According to r2SCAN meta-GGA, an O atom (bonded to 3 In and 1 Ga; 3.83 Å from the defect) at an O vacancy holding one H (charge -1; as H on metal; the missing O was bonded to 1 In and 2 Ga; nearest metals In at 1.7 Å, Ga at 1.9 Å, Ga at 2.4 Å, In at 3.2 Å and Ga at 3.4 Å) in amorphous InGaO_x (In/Ga = 2/1) (remark: such values missed their lab check; a learned potential made the glass; it may ionize in a larger cell; metals trap two of the electrons, and in HSE06 such forms are almost never as stable as charge +1) has a quadrupole coupling C_Q of ¹⁷O of -2.93 MHz and a field-gradient asymmetry η of 0.34.

According to HSE06 on r2SCAN geometries, an O atom (bonded to 2 In and 2 Ga at 1.94 to 2.21 Å) (the higher in coupling of 2 such) in amorphous In-Ga oxide (In:Ga = 1:1) (defect-free, quenched sample 8) (remark: such values missed their lab check; a learned potential made the glass) has a quadrupole coupling C_Q of ¹⁷O of 2.98 MHz.

At the HSE06 on r2SCAN geometries level, an O atom (bonded to 3 In and 1 Zn at 2.04 to 2.50 Å) in amorphous InGaZnO_x (In/Ga/Zn molar ratio 5/1/3) (undefected host, quenched structure no. 5) (remark: such values missed their lab check; a learned potential made the glass) shows a quadrupole coupling C_Q of ¹⁷O of 3.89 MHz.

According to HSE06 on r2SCAN geometries, an O atom (bonded to 3 Ga at 1.86 to 1.90 Å) in amorphous InGaO_x (In/Ga = 1/5) (undefected host, quenched structure no. 6) (remark: such values missed their lab check; a learned potential made the glass) has a quadrupole coupling C_Q of ¹⁷O of 5.30 MHz.

According to r2SCAN meta-GGA, an O atom (bonded to 3 Ga at 1.84 to 2.18 Å) in amorphous Ga2O3 (undefected host, quenched structure no. 8) (remark: such values missed their lab check; a learned potential made the glass) has a quadrupole coupling C_Q of ¹⁷O of 5.51 MHz and a field-gradient asymmetry η of 0.31.

According to HSE06 on r2SCAN geometries, an O atom (bonded to 3 In and 1 Zn at 2.05 to 2.23 Å) (the higher in coupling of 2 such) in amorphous In-Zn oxide (In:Zn = 5:1) (defect-free, quenched sample 7) (remark: such values missed their lab check; a learned potential made the glass) has a quadrupole coupling C_Q of ¹⁷O of -1.88 MHz.

At the r2SCAN meta-GGA level, an O atom (bonded to 3 Ga; 2.46 Å from the defect) at an O vacancy holding two H (charge 0; as two H on metals; the missing O was bonded to 3 Ga; nearest metals Ga at 1.7 Å, Ga at 1.9 Å, Ga at 2.3 Å, Ga at 3.3 Å and Ga at 3.4 Å) in amorphous Ga-Zn oxide (Ga:Zn = 5:1) (remark: such values missed their lab check; a learned potential made the glass) shows a quadrupole coupling C_Q of ¹⁷O of 3.50 MHz and a field-gradient asymmetry η of 0.52.

At the LAK on r2SCAN geometries level, an O atom (bonded to 4 In; 2.99 Å from the defect) at an O vacancy holding one H (charge -1; as H on metal; the missing O was bonded to 2 In and 1 Ga; nearest metals In at 1.6 Å, In at 2.1 Å, Ga at 2.4 Å, Zn at 3.6 Å and In at 3.9 Å) in amorphous In-Ga-Zn oxide (In:Ga:Zn = 10:1:1) (remark: such values missed their lab check; a learned potential made the glass; it may ionize in a larger cell; metals trap two of the electrons, and in HSE06 such forms are almost never as stable as charge +1) shows a quadrupole coupling C_Q of ¹⁷O of -3.04 MHz.